DFT results

Crystal; Symmetry; Case; Theory; Remark; Principal ¹⁴N hyperfine value (smallest in size) [MHz]; Principal ¹⁴N hyperfine value (middle in size) [MHz]; Principal ¹⁴N hyperfine value (largest in size) [MHz]; Core-polarization part of the isotropic ¹⁴N hyperfine coupling [MHz]
wurtzite AlN; P63mc; interstitial C, charge 0, spin 1, about Cs symmetry, nucleus: N with 1 C at 1.31 Å and 2 Al at 1.81 to 1.86 Å, 1.31 Å from the atom with the most spin; HSE06; the ground state is unsure; 7.27; -9.75; 26.3; -17.2